DFT results

compound, space group, method, mixing energy relative to Ge and Sn in the Fd3̄m structure [meV/atom]
ordered Sn₀.₅Ge₀.₅, F4̄3m, GFN1-xTB (tight binding), -189.4